{"compound": "Sc₃Zr", "space_group": "Pm3̄m", "method": "SOGGA", "formation energy [eV atom⁻¹]": 0.0}
{"compound": "Ag₂HgSiTe₄", "space_group": "I4̄2m", "method": "DFT (LDA)", "formation energy [eV atom⁻¹]": 0.0}
{"compound": "ZrTiHfN₃", "space_group": "Imm2", "method": "TM", "formation energy [eV atom⁻¹]": -1.8}
{"compound": "TiTaAl6", "space_group": "C2/m", "method": "SCAN", "remark": "doubtful: it includes the strain energy of another functional's geometry", "formation energy [eV atom⁻¹]": -0.4}
{"compound": "BaCd2F6", "space_group": "Immm", "method": "r2SCAN+rVV10", "formation energy [eV atom⁻¹]": -3.0}
{"compound": "HfMoSe₃Te", "space_group": "P3m1", "method": "rVV10", "formation energy [eV atom⁻¹]": -0.6}
{"compound": "TiSn2Se6", "space_group": "C2/m", "method": "r2SCAN+rVV10", "formation energy [eV atom⁻¹]": -0.7}
{"compound": "Sr₂Ni₃", "space_group": "Immm", "method": "PET-OMat-S (machine-learned potential)", "formation energy [eV atom⁻¹]": 0.0}